DFT results

| Compound | System | Method | Remark | Result |
|---|---|---|---|---|
| HI* → H* + I* on Mo(110) | - | harmonic transition-state theory on r2SCAN+rVV10//rev-vdW-DF2 | the same calculation in rev-vdW-DF2 missed its lab check on barriers; the saddle is mainly another motion than the bond's breaking | log10(kf/s⁻¹) at 200 °C 12.4; log10(kf/s⁻¹) at 300 °C 12.4; log10(kf/s⁻¹) at 400 °C 12.4; log10 of the site-normalized backward rate constant in s⁻¹ at unit coverages, 300 °C -10.3; log10 of the reactive uptake coefficient per gas-surface collision at T = 300 °C 0.0 |
| elementary step N2H4(ad) → NH2NH(ad) + H(ad) on acac-modified Ru(0001) (ligand density 1.9 nm⁻²) | 1.59 nm² cell, acac: acetylacetonate | harmonic transition-state theory on rev-vdW-DF2 | this method missed its lab check on clean surfaces' barriers; the barrier may be far too high, as the path may not begin at the reactant's lowest pose | log10(kf/s⁻¹) at 200 °C 0.9; log10(kf/s⁻¹) at 300 °C 3.2; log10(kf/s⁻¹) at 400 °C 4.8; log10 of the site-normalized backward rate constant in s⁻¹ at unit coverages, 300 °C 1.9 |